Computed values

## interstitial O near the interface of amorphous Al2O3 on amorphous InGa3Zn2O8, 1.6 Å into the amorphous InGa3Zn2O8 from interface 2, bonded to 1 O at charge +2, bonded to 2 Ga + 1 Zn at charge -2
HISS results
remark: one site in one model; the same calculation in HSE06 missed its lab check
(+1/0) charge transition level above the a-InGa3Zn2O8 VBM: 2.09 eV

## an O vacancy with added 2 H near the interface of amorphous HfO2 on amorphous InGa3Zn2O8, 5.8 Å into the amorphous HfO2 from interface 1
TASK results
remark: one site in one model; the passivant doesn't stay bonded at the defect; the same calculation in HSE06 missed its lab check
(+4/+2) charge transition level above the a-InGa3Zn2O8 VBM: 2.37 eV